Calculated properties

[rev-vdW-DF2] α-cristobalite SiO2(101) with 4.9 single silanols per nm², band of the O-H stretch of OH bonded to Ru and Si (one mode per cell) at the reacting site before the step O-Ru(C5H5)* + H2O + H2O → O-Ru(OH)* + CpH + H2O (earlier: RuCp2 binds at O-H and loses Cp as CpH), 1.6 nm² cell (remark: such values missed their lab check in r2SCAN+rVV10): harmonic wavenumber = 3664 cm-1